DFT results

ordered PbS0.5Se0.25Te0.25 (space group Pmm2, orthorhombic), Bi substitutional on Te (Bi_Te), substituted fraction x = 1/4 by WC (remark: doubtful: it includes the strain energy of another functional's geometry) -> substitution energy 1.2 eV
Mo2TiSe6 (space group P3m1, trigonal), Sb substitutional on Se (Sb_Se) (site 6 of 6), substituted fraction x = 1/24 by PET-OMat-S (machine-learned potential) (remark: doubtful: it includes the strain energy of another functional's geometry) -> substitution energy 1.6 eV
CuAuRh2Sc4 (space group R-3m, rhombohedral), Pd substitutional on Cu (Pd_Cu), substituted fraction x = 1/4 by HSE06 hybrid DFT -> substitution energy -1.4 eV
Ga5Sr6N (space group R-3c, rhombohedral), Fe substitutional on Ga (Fe_Ga) (3-fold site), substituted fraction x = 1/10 by PET-OMat-S (machine-learned potential) -> substitution energy 2.3 eV
Y6AuAg5 (space group P2/m), Zn substituting for Au, 1 in 4 by r2SCAN meta-GGA -> substitution energy 1.1 eV
MgBeSi2P4 (space group I-4), Au substituting for Mg, 1 in 4 by LAK (remark: doubtful: it includes the strain energy of another functional's geometry) -> substitution energy 2.0 eV
InCaSr2N (space group P4/mmm, tetragonal), Hf substitutional on Sr (Hf_Sr), substituted fraction x = 1/12 by r2SCAN+SOC (remark: doubtful: it includes the strain energy of another functional's geometry) -> substitution energy -1.2 eV
La2MgCa (space group P4/mmm, tetragonal), Ta substitutional on Ca (Ta_Ca), substituted fraction x = 1/8 by DFT (PBEsol) -> substitution energy 2.1 eV
PdHfTe4 (space group P-3m1, trigonal), I substitutional on Te (I_Te) (next to 3 Pd), substituted fraction x = 1/16 by OFR2 (remark: doubtful: it includes the strain energy of another functional's geometry) -> substitution energy 0.1 eV
3R-GaSe, Sc substitutional on Ga (Sc_Ga) (site 2 of 2), substituted fraction x = 1/14 by PET-OMat-S+D3(BJ) (machine-learned potential) (remark: doubtful: this method may have relaxed the cell to another structure than the given one) -> substitution energy -0.9 eV
Mg2SeI2, Te substitutional on Se (Te_Se) in a sheet, substituted fraction x = 1/7 by r2SCAN meta-GGA -> substitution energy 0.9 eV
Ag2CdSiSe4 (space group I-42m), Sb substituting for Cd, 1 in 4 by BEEF-vdW -> substitution energy 1.8 eV
Hf2Ta4C5 (space group C2/m), B substituting for C (next to 6 Hf), 1 in 15 by rev-vdW-DF2 (remark: doubtful: it includes the strain energy of another functional's geometry) -> substitution energy 0.6 eV
rock-salt YN, As substitutional on N (As_N), substituted fraction x = 1/27 by r2SCAN meta-GGA -> substitution energy 3.1 eV
Bi2Na (space group Fd-3m, cubic), Pb substitutional on Bi (Pb_Bi), substituted fraction x = 1/16 by r2SCAN meta-GGA (remark: doubtful) -> substitution energy 0.2 eV
ordered Ga1.5Al0.5Se0.5Te2.5 (space group Cm, monoclinic), Sb substitutional on Se (Sb_Se), substituted fraction x = 1/5 by DFT (PBEsol) -> substitution energy 1.4 eV
Ga4ZnIr3Ca2 (space group P-4m2, tetragonal), Hg substitutional on Ga (Hg_Ga) (site 2 of 3), substituted fraction x = 1/16 by r2SCAN+SOC -> substitution energy 1.7 eV
Sn4Zn3AgCa2 (space group C222, orthorhombic), Pb substitutional on Sn (Pb_Sn) (site 2 of 3), substituted fraction x = 1/12 by DFT-LDA -> substitution energy 0.2 eV
CuZn15 (space group P-6m2), Ga substituting for Zn (site 1 of 5), 1 in 45 by BEEF-vdW (remark: doubtful: it includes the strain energy of another functional's geometry) -> substitution energy 0.2 eV
Al5Co2 (space group P6_3/mmc, hexagonal), Ru substitutional on Co (Ru_Co) (12-fold site), substituted fraction x = 1/8 by revTPSS (remark: doubtful: it includes the strain energy of another functional's geometry) -> substitution energy -0.3 eV
InAl4P5 (space group Cm), Mg substituting for In, 1 in 5 by HSE06 hybrid DFT (remark: doubtful: it includes the strain energy of another functional's geometry) -> substitution energy 0.7 eV
Ti2Hf5C7 (space group P-1, triclinic), B substitutional on C (B_C) (site 2 of 4), substituted fraction x = 1/14 by HSE06 hybrid DFT -> substitution energy 1.6 eV
MoZrHfN3 (space group P6_3mc, hexagonal), O substitutional on N (O_N) (next to 3 Hf and 3 Mo), substituted fraction x = 1/24 by SOGGA (remark: doubtful: it includes the strain energy of another functional's geometry) -> substitution energy -1.0 eV
AlCo4La (space group P-6m2, hexagonal), Ge substitutional on Al (Ge_Al), substituted fraction x = 1/6 by HSE06 hybrid DFT (remark: doubtful: the cell isn't fully relaxed) -> substitution energy -2.7 eV